Within MGGAC, YHfPt6 (space group P4/mmm) is found to have a density of states within about 0.2 eV of the Fermi level of 0.403 states/eV per atom.